Computed values

At the LDA on r2SCAN+rVV10 geometries level, an MFM capacitor at V = 0 (film: Pca21 HfO$_{2}$ (001), both electrodes: IrO$_{2}$ (100) with O termination) (8 cation planes thick, rutile IrO2 strained to fit the film, abrupt single-domain model, polarization counted from cubic fluorite) (remark: the same calculation in HSE06 missed its lab check; the electrode is strained by up to 5.1%; the film became distorted at an interface) shows an n-type Schottky barrier with polarisation pointing away from the interface of 3.35 eV, an n-type Schottky barrier with polarisation pointing towards the interface of 1.58 eV, a p-type SBH (polarization away from the interface) of 0.92 eV and a Φ$_{p}$ (P pointing toward the interface) of 2.69 eV.
According to PBEsol with a finer k-mesh on r2SCAN+rVV10 geometries, the Ru/o-Hf$_{0.5}$Zr$_{0.5}$O$_{2}$/Ru stack in short circuit ((111)-oriented Pca2_1 film, (0001)-oriented metal) (6 cation planes thick, ordered alloy, hcp Ru strained to fit the film, abrupt single-domain model, polarization counted from cubic fluorite, with 1/2 O removed and 1/2 N added for each outermost cation at its top interface, polarized away from the top interface) (remark: the same calculation in HSE06 missed its lab check) has an n-type Schottky barrier with polarisation pointing away from the interface of 1.44 eV, an n-type Schottky barrier with polarisation pointing towards the interface of 1.75 eV, a p-type SBH (polarization away from the interface) of 2.57 eV and a Φ$_{p}$ (P pointing toward the interface) of 2.27 eV.
At the PBEsol with a finer k-mesh on r2SCAN+rVV10 geometries level, a shorted capacitor of wurtzite AlN (0001) between CoAl(110) electrodes (8 cation planes thick, CsCl-type CoAl strained to fit the film, abrupt single-domain model) (remark: the same calculation in HSE06 missed its lab check) shows an n-type Schottky barrier with polarisation pointing away from the interface of 2.07 eV, an n-type Schottky barrier with polarisation pointing towards the interface of 2.56 eV, a p-type SBH (polarization away from the interface) of 2.16 eV and a Φ$_{p}$ (P pointing toward the interface) of 1.68 eV.
According to r2SCAN+rVV10, a Pca2_1 HfO$_{2}$(001) ferroelectric capacitor with IrAl(110) top and bottom electrodes in short circuit (8-cation-layer monodomain film, abrupt interfaces, CsCl-type IrAl electrodes strained to match, cubic fluorite as the polarization reference) (remark: the same calculation in HSE06 missed its lab check; sensitive to the k-mesh) has an n-type Schottky barrier with polarisation pointing away from the interface of 2.56 eV, an n-type Schottky barrier with polarisation pointing towards the interface of 2.55 eV, a p-type SBH (polarization away from the interface) of 2.42 eV and a Φ$_{p}$ (P pointing toward the interface) of 2.43 eV.
According to r2SCAN+rVV10, a shorted capacitor of tetragonal (P4mm) BaTiO3 (001) between SrO-ended SrRuO3(001) electrodes (9 cation planes thick, ending in TiO2, cubic perovskite SrRuO3 strained to fit the film, abrupt single-domain model, polarity named as it started) (remark: the same calculation in HSE06 missed its lab check; the film is so thin that its interfaces distort its middle; the film lost most of its polarization as it relaxed) has an n-type Schottky barrier with polarisation pointing away from the interface of 0.77 eV, an n-type Schottky barrier with polarisation pointing towards the interface of 0.69 eV, a p-type SBH (polarization away from the interface) of 1.40 eV and a Φ$_{p}$ (P pointing toward the interface) of 1.48 eV.
According to PBEsol in Quantum ESPRESSO on r2SCAN+rVV10 geometries, the Rh(111)/w-AlN(0001)/Rh(111) capacitor in short circuit (8-cation-layer film, fcc Rh electrodes strained to the film's lattice, monodomain, sharp interfaces) (remark: the same calculation in HSE06 missed its lab check) has an n-type Schottky barrier with polarisation pointing away from the interface of 2.84 eV, an n-type Schottky barrier with polarisation pointing towards the interface of 2.79 eV, a p-type SBH (polarization away from the interface) of 1.37 eV and a Φ$_{p}$ (P pointing toward the interface) of 1.42 eV.
According to PBEsol with a finer k-mesh on r2SCAN+rVV10 geometries, an MFM capacitor of tetragonal (P4mm) PbTiO$_{3}$ (001) with its VN(001) top and bottom electrodes shorted (17 cation planes thick, ending in TiO2, rock-salt VN strained to fit the film, abrupt single-domain model) (remark: the same calculation in HSE06 missed its lab check; the electrode is strained by up to 5.3%; sensitive to the k-mesh; carriers spilled into the film in r2SCAN+rVV10, so barriers and fields reflect a pinned band edge, not the interface) has an n-type Schottky barrier with polarisation pointing away from the interface of 0.32 eV, an n-type Schottky barrier with polarisation pointing towards the interface of -0.39 eV, a p-type SBH (polarization away from the interface) of 1.32 eV and a Φ$_{p}$ (P pointing toward the interface) of 2.02 eV.
According to LDA on r2SCAN+rVV10 geometries, a shorted capacitor of wurtzite Al0.67Sc0.33N (0001) between Pt(111) electrodes (8 cation planes thick, ordered alloy with zigzag chains of the rarer cation, at +1% biaxial strain, fcc Pt strained to fit the film, abrupt single-domain model) (remark: the same calculation in HSE06 missed its lab check) has an n-type Schottky barrier with polarisation pointing away from the interface of 1.40 eV, an n-type Schottky barrier with polarisation pointing towards the interface of 1.57 eV, a p-type SBH (polarization away from the interface) of 1.15 eV and a Φ$_{p}$ (P pointing toward the interface) of 0.98 eV.
At the TASK on r2SCAN+rVV10 geometries level, a RuO$_{2}$(110)/BaTiO$_{3}$(001)/RuO$_{2}$(110) capacitor (P4mm film, O-terminated electrodes) under short-circuit conditions (11 cation planes thick, ending in BaO, rutile RuO2 strained to fit the film, single domain) (remark: the same calculation in HSE06 missed its lab check; an interface reacted; sensitive to spin) shows an n-type Schottky barrier with polarisation pointing away from the interface of 1.05 eV, an n-type Schottky barrier with polarisation pointing towards the interface of 0.94 eV, a p-type SBH (polarization away from the interface) of 1.55 eV and a Φ$_{p}$ (P pointing toward the interface) of 1.66 eV.
According to PBEsol with a finer k-mesh on r2SCAN+rVV10 geometries, the W/o-Hf$_{0.5}$Zr$_{0.5}$O$_{2}$/W stack in short circuit ((001)-oriented Pca2_1 film, (110)-oriented metal) (ordered-alloy slab of 8 cation planes, bcc W strained to fit the slab, abrupt single-domain approximation, all terminating cations at the upper interface exchanged for Y with 1/2 O taken out there for each, downward polarization with respect to cubic fluorite) (remark: the same calculation in HSE06 missed its lab check) has an n-type Schottky barrier with polarisation pointing away from the interface of 2.28 eV, an n-type Schottky barrier with polarisation pointing towards the interface of 1.67 eV, a p-type SBH (polarization away from the interface) of 1.77 eV and a Φ$_{p}$ (P pointing toward the interface) of 2.38 eV.
At the HSE06 band edges on the r2SCAN+rVV10 line-up level, the Re/o-HfO$_{2}$/Re stack in short circuit ((001)-oriented Pca2_1 film, (0001)-oriented metal) (hcp rhenium constrained to the film's in-plane cell, film 8 cationic layers thick, one domain, sharp interfaces, polarization defined against the cubic fluorite parent) (remark: this method missed its lab check; the electrode is strained by up to 5.3%) shows an n-type Schottky barrier with polarisation pointing away from the interface of 1.99 eV, an n-type Schottky barrier with polarisation pointing towards the interface of 3.07 eV, a p-type SBH (polarization away from the interface) of 4.22 eV and a Φ$_{p}$ (P pointing toward the interface) of 3.15 eV.
According to RPBE on r2SCAN+rVV10 geometries, the Pt(111)/w-AlN(0001)/Pt(111) capacitor in short circuit (6-cation-layer film, fcc Pt electrodes strained to the film's lattice, monodomain, sharp interfaces) (remark: the same calculation in HSE06 missed its lab check; the film is so thin that its interfaces distort its middle; an electrode reconstructed) has an n-type Schottky barrier with polarisation pointing away from the interface of 3.05 eV, an n-type Schottky barrier with polarisation pointing towards the interface of 3.06 eV, a p-type SBH (polarization away from the interface) of 1.29 eV and a Φ$_{p}$ (P pointing toward the interface) of 1.27 eV.